First-principles data

TaVGe [#189] was studied in mBEEF, where its cell volume per atom equals 15.1 Å³/atom.